Calculated properties

reaction Al(hfac)* → Al* + hfac* on Al/Cu-terminated η2-CuAl(001) (axes b < c < a), hfac: hexafluoroacetylacetonate
functional: r²SCAN+rVV10//rev-vdW-DF2
remark: the same calculation in rev-vdW-DF2 missed its lab check; the barrier may be too low, as DFT didn't follow the whole path
forward activation barrier from the adsorbed reactant: 1.62 eV

an O vacancy with added 2 H near the interface of amorphous Al2O3 on ZnO(11-20), 0.5 Å into the ZnO from interface 1
functional: HSE06 hybrid DFT
remark: one site in one model; the passivant doesn't stay bonded at the defect; a nearby site is lower; a lower state of another sort isn't counted; this method missed its lab check
(+4/+2) charge transition level above the VBM of ZnO: 1.29 eV

bare Si0.5Ge0.5(100), with buckled dimers (p(2×2)), surface Si atom (bonded to Si and 2 Ge, and to F of the adsorbate; 0.5 Å below the adsorbate-free surface's top heavy atom; one of 2 alike) beside reacted WF6 (split into F5W (on Ge and Si) and F (on Si)), coverage 0.82 per nm²
functional: PBEsol ΔSCF on r²SCAN+rVV10 geometries
remark: its lab check passed, but had no case like this; one random arrangement of the alloy; other products may be lower; less sure, as electrons probably drifted into a level that the hole pulls down
BE(Si 2p3/2) relative to E<sub>vac</sub> of the surface prior to adsorption (single-line experimental calibration): 105.22 eV
Si 2p3/2 BE shift from the substrate signal: 0.93 eV

gas-phase ion-pair formation e⁻ + SeH(SMe) → SeH⁻ + SMe⁺ (rearranged) + e⁻
functional: r²SCAN-D4//ωB97X-D3(BJ)
remark: not checked against measurements
thermochemical threshold at 0 K: 8.18 eV

zinc blende GaAs in F-43m, arsenic monovacancy adjacent to an interstitial hydrogen atom (V<sub>As</sub>–H<sub>i</sub>), charge +2, C3v symmetry, local vibrational mode: the 2nd highest of 2, a bend or wag of H across its bond to Ga, 2-fold degenerate
functional: RPBE at r²SCAN's lattice
harmonic vibrational frequency (64-site supercell, single k-point): 456 cm⁻¹

free-standing (111) slab of monoclinic (P21/c) HfO<sub>2</sub> with 6 cation layers, clean surfaces, 1 substitutional Ti for Hf in a 49 Å² lateral cell, dopants at the film centre
functional: PBEsol on r²SCAN+rVV10 geometries
remark: not checked against measurements
E<sub>sol</sub> (from rutile TiO<sub>2</sub>, releasing m-HfO<sub>2</sub>): 0.247 eV per Ti
absolute change on doping in the vacuum-level difference between the two faces: 0.19 eV

a-GaZnO (Ga:Zn = 1:1), Ga atom (bonded to 4 O; 1.99 Å from the defect) at an O vacancy (charge +2; the missing O was bonded to 2 Ga and 1 Zn; nearest metals Ga at 2.0 Å, Ga at 2.1 Å, Zn at 2.1 Å, Ga at 2.2 Å and Ga at 3.2 Å)
functional: HSE06 on r²SCAN geometries
remark: such values missed their lab check; a learned potential made the glass; includes a lasting rearrangement of the glass
quadrupole interaction constant C_Q of the ⁷¹Ga nucleus: 41.6 MHz

α-cristobalite SiO<sub>2</sub>(101) with a single-silanol density of 4.9 nm⁻², band of the Si-O stretch of O bonded to Hf and Si (mixed with the Hf-O stretch of O bonded to Hf and Si; one mode per cell) at the reacting site after the step O-HfCl3* + MeOH → O-HfCl2(OMe)* + HCl (earlier: HfCl4 binds at O-H and loses Cl as HCl), supercell cross-section 1.6 nm²
functional: DFT (PBEsol)
remark: not checked against measurements; the product may have lower forms; rough, from few k-points
in-plane IR intensity per cell (x + y): 430 km/mol

gaseous Co(acac)(C4H6)⁻, anion of: (acetylacetonato)(butadiene)cobalt
functional: ωB97M-V//ωB97X-D3(BJ)
remark: a ground state's spin is unsure
ground-state multiplicity: 4

monoclinic HfO<sub>2</sub> in P2<sub>1</sub>/c, hafnium-site lutetium adjacent to hafnium-site tungsten (Lu<sub>Hf</sub>–W<sub>Hf</sub>), charge 0, spin 1/2, about C1 symmetry, nucleus: W with 7 O at 1.92 to 2.22 Å, part of the defect and with the most spin
functional: PBEsol on HSE06 geometries
remark: transition-metal guests' couplings missed their lab check; the orbital term is left out, and may be large; the isotropic part lacks core polarization
¹⁸³W anisotropic HFCC (A∥ − A<sub>iso</sub>)/2: 34.9 MHz

homogeneous gas reaction in which RuCl4 and Si2H6 swap ligands to yield RuHCl3 and SiH3SiH2Cl
functional: CCSD(T)//ωB97X-D3(BJ)
remark: not checked against measurements; a ground state's spin is unsure
298 K reaction enthalpy: -75.4 kJ mol⁻¹

a shorted capacitor of wurtzite ZnO (0001) between IrAl(110) electrodes, 8 cation planes thick, CsCl-type IrAl strained to fit the film, abrupt single-domain model, at the interface that the polarization points away from
functional: r²SCAN+rVV10
remark: not checked against measurements; the electrode is strained by up to 6.5%; an electrode reconstructed
areal density of contacts between zinc in the film and iridium in the electrode: 4.4 per nm²
d<sub>min</sub>(Zn_film–Ir_electrode): 3.02 Å
mean separation of film Zn and electrode Ir atoms in contact across the interface: 3.02 Å